DFT results

formula	symmetry	case	theory	energy relative to the I-42m order [meV/atom]
orthorhombic CaZn3O4 (calcium zinc oxide)	Fmm2	I-4 ordered phase	MACE-MPA-0+D3(BJ) (machine-learned potential)	0.000